Calculated properties

Ba2SrV3O9 (P-3m1) by MACE-MPA-0 (machine-learned potential) (remark: doubtful: the cell and its end members may not have kept one structure) => energy of mixing from BaVO3 and SrVO3 in the Pm-3m structure 3.262 meV/atom